formula, symmetry, system, functional, result, lab value
Zn2SeTe, P-4m2, -, DFT-LDA, bulk modulus 63 GPa, -
(110)-oriented chalcopyrite copper indium disulfide surface, I-42d, slab thickness = 3.9 Å, DFT-LDA, ionization potential 5.66 eV, CuInS2 (I-42d): ionisation energy = 5.05 eV
4H-cadmium diiodide, -, "two-dimensional (2D) nanosheet, thickness of 2 layers", PBEsol+D3(BJ), ionization potential 6.31 eV, -
Li5SbO5, C2/m, -, r²SCAN, theoretical maximum gap around the Fermi energy 3.741 eV; theoretical highest occupied to lowest unoccupied eigenvalue gap 3.741 eV, -